DFT results

| crystal | case | functional | remark | log10 of the net rate per site in s⁻¹, ignoring competing reactions (250 °C) | log10 of the net rate per site in s⁻¹, ignoring competing reactions (400 °C) | log10 of the net rate per site in s⁻¹, ignoring competing reactions (550 °C) |
|---|---|---|---|---|---|---|
| hydroxylated monoclinic HfO2(-111), with 2.3 terminal OH and 2.3 bridging OH per nm² | reaction O-H* + MoO2Cl2 → O-MoO2Cl* + HCl at a full inhibitor layer of (dimethylamino)trimethylsilane (bound by SiMe3(NMe2) + H* → SiC3H9* + C2H7N; 3.1 per nm²), 1.31 nm² cell, gas at 10 Pa | transition-state theory on HSE06-D3(BJ)//r2SCAN+rVV10 | not checked against measurements; from a constrained structure, not a true saddle; the products lie above the transition state; with estimated vibrations | -11.3 | -8.8 | -7.2 |